{"compound": "Pt4 Sc5 Zn1", "space_group": "#123", "method": "GGA-PBEsol", "volume [Å³ per atom]": 17.4}
{"compound": "antimony trisulfide", "space_group": "#11", "system": "freestanding sheet, 3 monolayers", "method": "r²SCAN+rVV10", "hole mass (harmonic mean over directions) [m_e]": 0.206}
{"compound": "AlB2-type vanadium diboride", "system": "Ta-on-vanadium substitution, site fraction 1/8", "method": "BEEF-vdW", "density of states within about 0.4 eV of the Fermi level [states/eV per atom]": 0.419}
{"compound": "La2Pd6P", "space_group": "R-3m", "system": "(0001) surface, 5.7 Å film", "method": "HSE", "theoretical band gap [eV]": 0.00}